| Formula | Space group | Functional | Result |
|---|---|---|---|
| SnZr5Sb3 | Cmcm | r²SCAN | calculated density 7.79 g/cm^3; energy relative to the most stable decomposition products 5 meV per atom; cohesive energy (E_coh) 5.13 eV atom⁻¹; DOS at the Fermi level 0.60 per eV per atom |
| RaSrSn | Pnma | r²SCAN | calculated density 5.50 g/cm^3; energy relative to the most stable decomposition products -31 meV per atom; cohesive energy (E_coh) 2.90 eV atom⁻¹ |
| CeRhSb | Pnma | GGA-PBE | formation enthalpy -0.96 eV atom⁻¹ |
| LiSiBO4 | Pc | r²SCAN | magnetic moment 0.00 μB/atom |
| K3P2Cl9 | P321 | GGA-PBE | calculated density 1.76 g/cm^3; energy relative to the most stable decomposition products 60 meV per atom; cohesive energy (E_coh) 2.83 eV atom⁻¹ |
| PdMgO3 | R-3 | r²SCAN | formation enthalpy -1.50 eV atom⁻¹ |
| BiPaSb | P4/nmm | r²SCAN+rVV10 | theoretical VBM–CBM gap 0.00 eV |
| Li2AlMoO4 | P2/c | HSE | average volume per atom 8.4 Å3/atom |